Task: estimate the DFT (r2SCAN) result for the (11-1) surface of CuMoO4-III (P-1).
Answer: surface energy γ 0.4 J/m^2

Task: estimate the DFT (r2SCAN) result for LiBaF3 (Pm-3m).
Answer: crystal density 5.29 g/cm³, formation energy with respect to competing phases -18 meV atom⁻¹ and E$_{coh}$ per atom 5.05 eV/atom
When it is measured, the density is 5.2 g/cm³.

Task: estimate the DFT (r2SCAN) result for orthorhombic ordered Mg$_{0.75}$Zn$_{0.25}$S (Pmn2$_{1}$).
Answer: atomic volume 22 Å³/atom

Task: estimate the r2SCANh result for Cu2InBSe4 (I-4).
Answer: computed band gap 1.7 eV

Task: estimate the DFT (r2SCAN) result for CsPt5InTe2 (P4/mmm).
Answer: magnetic moment per atom 0.0 μ_B/atom

Q: What does r2SCAN+rVV10 give for In2Al4AsP5 (Cm)?
A: The incompressibility is 82 GPa.

Q: What does r2SCAN+U give for tetragonal calcium copper oxide (CaCu$_{2}$O$_{4}$) (I4$_{1}$/a)?
A: The formation energy per atom is -1.5 eV/atom.

Task: estimate the DFT (r2SCAN) result for Mg2Zr3N5 (C2/m).
Answer: energy of hydrogen adsorption with the regularized-restored SCAN (r²SCAN) functional 0.11 eV